Computed values

An O atom (bonded to 1 In and 2 Zn at 1.92 to 2.07 Å) in amorphous oxide with a metal composition of In:Ga:Zn = 1:3:6 (pristine structure from quench run 7) was studied in r2SCAN with semicore states (remark: such values missed their lab check; a learned potential made the glass), where its ¹⁷O quadrupolar coupling constant C_Q equals 3.87 MHz.

Na on Ga's site in GaAlSb2 (P-4m2) (an ordered alloy) was studied in DD-RSH-CAM (remark: spin-orbit coupling matters here, and is left out; may be too deep), where its E(0/-1) - E_VBM equals 0.19 eV, its E_CBM - E(0/-1) equals 0.97 eV, its E(-1/-2) - E_VBM equals 0.56 eV and its E_CBM - E(-1/-2) equals 0.60 eV.

a single Bi adatom at a close-packed step of Ir(100) was studied in transition-state theory on PBEsol with r2SCAN+rVV10's prefactor (remark: the same calculation in r2SCAN+rVV10 missed its lab check on barriers), where its adatom jump rate per path on the terrace at 25 °C equals 0.00015 s⁻¹, its adatom jump rate per path on the terrace at 100 °C equals 0.26 s⁻¹, its adatom jump rate per path on the terrace at 250 °C equals 1200 s⁻¹ and its adatom jump rate per path on the terrace at 400 °C equals 130000 s⁻¹.

Within DFT-HSE06, an O self-interstitial paired with an O self-interstitial (O(i)–O(i)) in ZnGaInO4 (P2/m) (ordered cation arrangement, net magnetization 1 μB (q = -1), 0 μB (q = -2)) (remark: one charge is never the lowest (negative U); the pair isn't bound at some charges; such values missed their lab check) is found to have a FWHM at 0 K of the luminescence from hole capture by a centre of charge -2 of 0.44 eV.

A surface O atom (bonded to H and Zr, and to C of the adsorbate; donating an H bond to O; 0.5 Å above the adsorbate-free surface's top heavy atom) beside intact adsorbed acetone on hydroxylated monoclinic ZrO2 (-111) facet with 4.5 μ-OH groups per nm² (adsorbed at an areal density of 0.75/nm²) was studied in r2SCAN on r2SCAN+rVV10 geometries (remark: a bond of the surface opens), where its ground-state Bader charge of O equals -1.25 e and its O Bader charge (core-hole state, incl. hole charge) equals -0.82 e.

Within HSE06 on r2SCAN geometries, an O atom (bonded to 4 In; 3.05 Å from the defect) at an O vacancy (charge 0; the missing O was bonded to 2 In and 1 Zn; nearest metals In at 1.2 Å, In at 2.1 Å, Zn at 2.2 Å, Zn at 3.1 Å and In at 3.4 Å) in indium zinc oxide (amorphous, 5 In per 1 Zn) (remark: such values missed their lab check; a learned potential made the glass) is found to have a ¹⁷O quadrupolar coupling constant C_Q of 3.77 MHz.

Within B3LYP-D4/C-PCM with no outer waters, aqueous [Ce(CO3)(H2O)7]⁺ (capped square antiprismatic, doublet, ligand bound by 2 O; ligand, in any protonation state: carbonate) is found to have an O–H bond length for the most positively charged H of 0.970 Å, a zero-point energy of 474.2 kJ mol⁻¹ and a CN(Ce) of 9.

The band of the bend of SiH bonded to Ge and two Si (2 modes per cell) beside the reacting site before the step SiHCl3(g) → SiHCl2* + Cl* (at two bonded surface atoms (bare Ge and bare Ge)) on otherwise H-saturated Si(110) surface (cell area 1.3 nm²) was studied in rev-vdW-DF2, where its intensity-weighted average harmonic wavenumber equals 594 1/cm.